- LuNaAs2O7 in No. 5, lattice fixed to that of NaScAs2O7: r2SCAN softest optical mode frequency at q = 0 (negative if unstable) 60.96 1/cm, mean clamped-ion dielectric constant 3.025, mean long-wavelength refractive index 1.739
- GaAuMg2S4 in No. 121: r2SCAN softest optical mode frequency at q = 0 (negative if unstable) -33.42 1/cm, mean clamped-ion dielectric constant 5.469, mean long-wavelength refractive index 2.339, ne − no -0.150
- Ga2Al2As3Sb in C2: PBEsol softest optical mode frequency at q = 0 (negative if unstable) 71.68 1/cm
- Zn2Cd2SeTe3 in No. 115: HSE06 softest optical mode frequency at q = 0 (negative if unstable) 34.02 1/cm
- CuAgCaSi2 in No. 119, at a pressure of 6 GPa: HISS softest optical mode frequency at q = 0 (negative if unstable) 123.2 1/cm
- CuHf3 in No. 123, lattice fixed to that of Hf3Pd: PET-OMat-S (machine-learned potential) softest optical mode frequency at q = 0 (negative if unstable) 84.41 1/cm
- PbIrNb in No. 216: PBEsol softest optical mode frequency at q = 0 (negative if unstable) 157.8 1/cm, mean κ_lat (T = 300 K) 12.05 W/m·K, average κL at 300 K (isotopically pure) 12.09 W/m·K, ne − no 0.000
- Cu2CaSiP in No. 107: PBEsol softest optical mode frequency at q = 0 (negative if unstable) 105.5 1/cm, phonon-limited basal-plane resistivity at 300 K 10.27 μΩ cm, phonon-limited resistivity along the c axis at 300 K 11.26 μΩ cm, total EPC strength λ 0.195, electronic MFP λe (T = 300 K) 17.89 nm